First-principles data

Calculations on polar orthorhombic Hf0.25Zr0.75O2 (space group 29) with cation-site Al at 6.25% and compensating O vacancies on 1.56% of the O sublattice (0 GPa, one Zr23Hf7Al2O63 quasirandom supercell, lowest of the unconstrained ferroelectric switching paths found, 32 formula units) with r²SCAN (remark: not checked against measurements) yield a switching barrier of 25.7 meV per formula unit.
Calculations on a chlorine interstitial defect in tetragonal ordered AlSb0.5As0.5 in P-4m2 (ordered alloy, at the chemical-potential limit that minimizes the defect formation energy, μ_Cl = -2.31 eV referenced to the element) with r2SCAN+rVV10 with HSE06 band edges (remark: a lower state may be missing; not checked against measurements) yield a formation energy with Fermi level at valence band top (charge +1) of 2.30 eV, a formation energy with Fermi level at valence band top (charge 0) of 3.16 eV, a formation energy with Fermi level at valence band top (charge -1) of 3.43 eV and a formation energy with Fermi level in mid gap of 2.77 eV.
Calculations on the reaction In(CH3)3(g) → In(CH3)2* + CH3* (dissociative adsorption) at two bonded surface atoms (bare Ge and bare Ge) on H-covered Ge(110) surface, apart from the reacting sites (in-plane supercell area 1.36 nm²) with r2SCAN+rVV10 yield a In-Ge distance at the transition state (a bond that the reaction forms) of 2.83 Å, a C-Ge distance at the transition state (a bond that the reaction forms) of 2.59 Å, a In-C distance at the transition state (a bond that the reaction breaks) of 2.35 Å and a lower bound on the transition state's imaginary frequency of 180 cm-1.
With LC-ωPBE-D3(BJ)/SMD//B3LYP-D4, we obtain for the oxidation of the Ge–Si bond in Ge(OH)3-SiH3 (a cluster model of SiGe) by aqueous H2O2 in the presence of NH3 (nonconcerted oxidation, 3 additional explicit H₂O, 1 M preformed etchant complex) (remark: this method missed its lab check; no saddle was found, so a constrained structure stands in for it) a Gibbs energy of the second transition state relative to the separated reactants (Ge-Si breaks, 25 °C) of 51.6 kJ/mol.
With HSE06 + transition-state theory with a kT/h prefactor, we obtain for a Si dangling bond (backed by three Si, a centre of the Pb family) near the interface of SiO2 on Si(110) (0.9 Å into the Si from interface 1, total charge 0, reaction: Si• + NH3 → Si-NH2 + H) (remark: one path at one site in one model; the bonds that change differ from those named; the released atom ends up bonded, not free; the products have a lower arrangement; not checked against measurements) a log10 of the zero-point-corrected reverse rate per second (at 125 °C) of 10.8 and a log10 of the zero-point-corrected reverse rate per second (at 400 °C) of 11.9.
Calculations on an O vacancy with 2 N in place of 2 O beside it near the interface of amorphous SiO2 on amorphous InGaZnO4 (model 2) (6.6 Å into the amorphous InGaZnO4 from interface 1) with HSE (remark: one site in one model; involves a charge at which two N have bonded as N2 or its anion; this method missed its lab check) yield an isotropic N-14 hyperfine coupling of the atom with the most spin (charge state +5) of 8.8 MHz.
Calculations on a near-interface Si vacancy, SiO2 on relaxed (001) Si0.5Ge0.5 (4.9 Å deep in Si0.5Ge0.5 from interface 2, site coordinated by 2 Ge and 2 Si) with r²SCAN (remark: one site in one model; a metastable level in HSE06; a nearby site is lower; a lower state of another sort isn't counted; the same calculation in HSE06 missed its lab check) yield a transition level above valence band of Si0.5Ge0.5 (0/-1) of 0.32 eV.
With HSE06 on r2SCAN geometries, we obtain for an O atom (bonded to 4 In; 2.91 Å from the defect) at an O vacancy with one H 2.6 Å away (charge -1; as H on metal; the missing O was bonded to 2 In and 1 Ga; the metals nearest to the vacant site are Ga at 1.6 Å, In at 1.9 Å, In at 2.0 Å, Ga at 3.6 Å and In at 3.7 Å) in amorphous indium gallium oxide with an atomic In:Ga ratio of 1:1 (remark: such values missed their lab check; a learned potential made the glass; metals trap two of the electrons, and in HSE06 such forms are almost never as stable as charge +1) a quadrupole coupling C_Q of ¹⁷O of -3.93 MHz.